We ran TASK on r2SCAN geometries on Cd-doped GaAlAs2 (P-4m2, 6.25% of Al sites substituted, 6.8×10²⁰ cm⁻³) (ordered alloy, periodic array of neutral dopants, at the undoped r2SCAN lattice, no spin-orbit coupling) (remark: not checked against measurements) and found that its number of free holes per dopant is 1.
We ran TASK on r2SCAN geometries on Zn-doped InAlP2 (P-4m2, 3.12% of In sites substituted, 3.4×10²⁰ cm⁻³) (ordered alloy, periodic array of neutral dopants, at the undoped r2SCAN lattice, no spin-orbit coupling) (remark: not checked against measurements) and found that its number of free holes per dopant is 1.